Simulation summary

Q: What does r2SCAN+D3(BJ)-ATM give for Ba₃BrCl₅ (Amm2)?
A: The static dielectric constant is 11.0.

Task: estimate the DFT-r2SCAN result for NaCd₂GaSe₂S₂ (Fmm2).
Answer: static dielectric constant 8.7

Task: estimate the DFT-PBEsol result for K₃Zn₂F₇ (I4/mmm) (+0.8% biaxial strain parallel to (100)).
Answer: static dielectric constant 9.2

Q: What does DFT-PBEsol give for K₄ZnSb₂ (R3̄m) (+2% biaxial strain parallel to (101̄0)) (remark: doubtful)?
A: The static dielectric constant is 9.1.

Task: estimate the DFT-PBEsol result for ordered Cs₀.₅K₀.₅NaTe (P4mm).
Answer: static dielectric constant 9.6

Task: estimate the DFT (LDA) result for CdSiN₂ (I4̄2d).
Answer: static dielectric constant 10.9

Q: What does DFT-PBEsol give for RbK₂ScCl₆ (R3̄) (+1% [112̄0] uniaxial strain)?
A: The static dielectric constant is 6.1.

Task: estimate the DFT-PBEsol result for LiAgIn2Se3Te (P1) (remark: doubtful).
Answer: static dielectric constant 11.3

Task: estimate the DFT-PBEsol result for ordered In₀.₄Ga₀.₂Al₀.₄N (R3m) (uniaxially strained by +2% along [11̄00], zero transverse strain) (remark: doubtful).
Answer: static dielectric constant 11.5

Q: What does DFT-r2SCAN give for ordered CdGe₀.₅Si₀.₅As₂ (I4̄) (remark: doubtful)?
A: The static dielectric constant is 15.3.

Task: estimate the DFT-PBEsol result for RbBiSeTe (R3m) (remark: doubtful).
Answer: static dielectric constant 29.4

Q: What does DFT-PBEsol give for ordered Mg₀.₇₅Cd₀.₂₅O (P6̄m2)?
A: The static dielectric constant is 11.4.

Task: estimate the DFT-r2SCAN result for La2Hf2O5Se2 (I4/mmm).
Answer: static dielectric constant 15.5

Task: estimate the r2SCAN+D4 result for zincblende MgS.
Answer: static dielectric constant 6.2
Measurements on MgS (rock salt, Fm-3m) find a static permittivity of 11.

Q: What does DFT-PBEsol give for Ca₆Se₃TeS₂ (C2/m)?
A: The static dielectric constant is 12.9.

Task: estimate the N12 result for Li₂AlIrO₄ (P2/m).
Answer: static dielectric constant 17.5